Simulation summary

3-layer stack of GaS in AbbA BaaB AbbA stacking, atomic planes listed from the bottom, A/B/C for anions and a/b/c for cations by DFT (LDA) (remark: not checked against measurements) → interlayer distance between the facing atomic planes of layers 1 and 2 from the bottom 3.055 Å, interlayer distance between the facing atomic planes of layers 2 and 3 from the bottom 3.055 Å
the reaction 5/8 WSi2(s) + WBr5(g) → 13/8 W(s) + 5/4 SiBr4(g) by r2SCAN+rVV10//rev-vdW-DF2 (remark: this method missed its lab check, putting depositions too far uphill) → reaction energy (electronic) -2.08 eV, Gibbs reaction energy at 200 °C, all gases at 1 bar each -2.17 eV, Gibbs reaction energy at 300 °C, all gases at 1 bar each -2.19 eV, Gibbs reaction energy at 400 °C, all gases at 1 bar each -2.21 eV
CH2C(C)C* → CH2CC* + C* on Ru(0001) by r2SCAN+rVV10//rev-vdW-DF2 (remark: the same calculation in rev-vdW-DF2 missed its lab check) → forward activation barrier from the adsorbed reactant 0.55 eV
dissociation of adsorbed CF3C(O)2CHC(O)O into adsorbed CF3C(O)2CHCO and O on Cu(111) by rev-vdW-DF2 → breaking C-O bond distance at the TS 2.04 Å, ν‡ (magnitude of the imaginary frequency, fixed slab) 255 cm^-1, net Bader charge of the adsorbate at the transition state -2.07 e, ZPE(TS) − ZPE(reactant state) -0.07 eV
pristine TiN (100) facet, C atom (bonded to 3 H and Si; one of 2 alike) of intact adsorbed SiMe2(NMe2)2, adsorbate coverage of 0.86 per nm² by r2SCAN on r2SCAN+rVV10 geometries (remark: the hole is probably overscreened in this small cell) → C Bader charge (core-hole state, incl. hole charge) -1.52 e, Bader electron gain ΔN of the adsorbate in response to core ionization (overestimates the transferred charge) 0.68
gas-phase dissociation Se(NHMe)2 → Se(NHMe) + NHMe by PBE0-D3(BJ)//ωB97X-D3(BJ) (remark: not checked against measurements) → BDE(0 K) 2.01 eV
clean Ir(111) surface, C atom (bonded to H and 2 C, and to Ir of the surface; one of 6 alike) of intact adsorbed benzene, adsorbate coverage of 0.98 per nm² by PBEsol ΔSCF on r2SCAN+rVV10 geometries (remark: its lab check passed, but had no case like this) → C 1s core-electron binding energy (CEBE) from E_F on a scale anchored to one measured line 284.36 eV
NbCl5 on bare TiO2 anatase (101), coverage 0.86 per nm², reacted: split into NbCl4 (on O and Ti) and Cl (on Ti), 1 Nb-Cl bond opened by ωB97M-V//r2SCAN+rVV10 (remark: not checked against measurements; other products may be lower) → adsorption energy of the reacted state relative to the gas-phase molecule (negative if exothermic) -2.61 eV